A neutral scandium-on-palladium antisite in Sc2PdAg [Fm-3m, No. 225] (32-atom cell) was studied in r2SCAN+SOC, where its DOS within ~0.4 eV of EF equals 0.800 states/eV per atom.
Within r2SCAN meta-GGA, gold incorporated on the platinum sublattice (4-fold site) in La2CoPt3Ge4 [C222, No. 21] (1 in 9) is found to have a DOS within ~0.4 eV of EF of 0.479 states/eV per atom, a spin polarisation in the vicinity of the Fermi level of -8.44 %, a net spin magnetic moment per cell of 4.557 μ_B and a maximum local spin moment of 1.645 μ_B.
A neutral magnesium vacancy (next to 4 Mg, 8 Rh and 2 Si) in Mg2Rh3Si [Cmmm, No. 65] (36-atom cell) was studied in r2SCAN meta-GGA, where its DOS within ~0.4 eV of EF equals 0.296 states/eV per atom.
A neutral lead vacancy in Zr2PbC MAX phase (32-atom cell) was studied in HISS, where its DOS within ~0.4 eV of EF equals 0.378 states/eV per atom.
Mo2GaC [R3m, No. 160] was studied in HSE06 hybrid DFT, where its DOS within ~0.4 eV of EF equals 0.392 states/eV per atom.
Within optPBE-vdW, cerium incorporated on the titanium sublattice in ZrTiSe4 [P2/m, No. 10] (1 in 4) (remark: doubtful: the average over energy may be far from the value at the Fermi level itself, and can even change the other way) is found to have a DOS within ~0.4 eV of EF of 0.514 states/eV per atom.
Within DFT-LDA, a neutral magnesium vacancy (next to 2 Ga and 10 Mg) in Mg14GaSn [P-6m2, No. 187] (32-atom cell) is found to have a DOS within ~0.4 eV of EF of 0.418 states/eV per atom.
Within r2SCAN meta-GGA, a neutral titanium-on-niobium antisite in TiNb4C4 [I4/m, No. 87] (36-atom cell) is found to have a DOS within ~0.4 eV of EF of 0.388 states/eV per atom.
Within r2SCAN+D3(BJ)-ATM, Ba3ZrRu2O9 [P63/mmc, No. 194] is found to have a DOS within ~0.4 eV of EF of 0.460 states/eV per atom.
A neutral carbon vacancy in HfRu3C [Pm-3m, No. 221] (40-atom cell) was studied in DFT (PBEsol), where its DOS within ~0.4 eV of EF equals 0.457 states/eV per atom.
Within BLYP, SrIr2Si2 [Fmmm, No. 69] is found to have a DOS within ~0.4 eV of EF of 0.279 states/eV per atom.
Within r2SCAN meta-GGA, ScTi2Ga4 [I4/mmm, No. 139] is found to have a DOS within ~0.4 eV of EF of 0.730 states/eV per atom.
Pd substituting for Cu (site 2 of 2) in La2Cu3Ga [Fmmm] (8.33% Pd) was studied in HSE06 hybrid DFT, where its DOS within ~0.4 eV of EF equals 0.644 states/eV per atom.
Within HSE06 hybrid DFT, a neutral magnesium vacancy (9-fold site) in Mg4Ga2N [I41/amd, No. 141] (28-atom cell) is found to have a DOS within ~0.4 eV of EF of 0.214 states/eV per atom.
Ti7Bi [I4/mmm, No. 139] was studied in DFT-LDA, where its DOS within ~0.4 eV of EF equals 1.405 states/eV per atom.
Within HSE06 hybrid DFT, a neutral hafnium vacancy in a sheet of Hf2TaSe6 (27-atom cell) (remark: doubtful) is found to have a DOS within ~0.4 eV of EF of 0.237 states/eV per atom.
Within HSE06 hybrid DFT, HfFe5 [F-43m, No. 216] is found to have a DOS within ~0.4 eV of EF of 0.259 states/eV per atom, a spin polarisation in the vicinity of the Fermi level of 4.23 % and a maximum local spin moment of 3.165 μ_B.
A neutral Cu vacancy in SrCaCu2P2 [P-3m1] (24-atom cell) was studied in r2SCAN meta-GGA, where its DOS within ~0.4 eV of EF equals 0.165 states/eV per atom.
Within r2SCAN meta-GGA, a neutral Zr-on-Ga antisite in ZrCuGa [F-43m] (48-atom cell) is found to have a DOS within ~0.4 eV of EF of 0.274 states/eV per atom.
ZrNbMo [Imma, No. 74] was studied in HSE06 hybrid DFT, where its DOS within ~0.4 eV of EF equals 0.908 states/eV per atom, its VRH shear modulus G equals 53.13 GPa, its Young's modulus (Voigt–Reuss–Hill average) equals 144.9 GPa and its Poisson's ratio from the Hill-averaged bulk and shear moduli equals 0.363.
Within r2SCAN-L, Hf4C3Ge [P63/mmc, No. 194] is found to have a DOS within ~0.4 eV of EF of 0.215 states/eV per atom.
Sn5Ge7 [P3, No. 143] was studied in DFT-LDA, where its DOS within ~0.4 eV of EF equals 0.108 states/eV per atom.
Within LAK, a neutral sulfur vacancy (next to 1 Nb and 2 Sn) in NbMoSn2S8 [Pmm2, No. 25] (24-atom cell) is found to have a DOS within ~0.4 eV of EF of 0.239 states/eV per atom.
Within HSE06 hybrid DFT, a neutral native tantalum interstitial in Y2TaNbSi2 [P-4m2, No. 115] (24-atom cell) is found to have a DOS within ~0.4 eV of EF of 0.499 states/eV per atom.
Tin incorporated on the platinum sublattice in NaPt3O4 [Pm-3n, No. 223] (1 in 12) was studied in DFT (PBEsol), where its DOS within ~0.4 eV of EF equals 0.165 states/eV per atom.
Within r2SCAN meta-GGA, molybdenum incorporated on the scandium sublattice (11-fold site) in Sc6RuTe2 [P31m, No. 157] (1 in 18) is found to have a DOS within ~0.4 eV of EF of 0.767 states/eV per atom.
Within r2SCAN+rVV10, Y2RhGa3 [P63/mmc, No. 194] is found to have a DOS within ~0.4 eV of EF of 0.573 states/eV per atom.
A neutral interstitial boron atom in Mg4Au3Bi [R-3m, No. 166] (32-atom cell) was studied in vdW-DF2, where its DOS within ~0.4 eV of EF equals 0.289 states/eV per atom.
WIr3 [Pm-3m, No. 221] was studied in DFT (PBEsol), where its DOS within ~0.4 eV of EF equals 0.744 states/eV per atom.
Aluminum incorporated on the silicon sublattice in LaScRhSi2 [I-4m2, No. 119] (1 in 10) was studied in BLYP, where its DOS within ~0.4 eV of EF equals 0.455 states/eV per atom.
Within HSE06 hybrid DFT, Sc3Ir2Cu [P4/mmm, No. 123] is found to have a DOS within ~0.4 eV of EF of 0.350 states/eV per atom.
Within HSE06 hybrid DFT, a neutral hafnium-on-rhodium antisite (8-fold site) in Hf3Rh4In [R-3m, No. 166] (32-atom cell) is found to have a DOS within ~0.4 eV of EF of 0.522 states/eV per atom.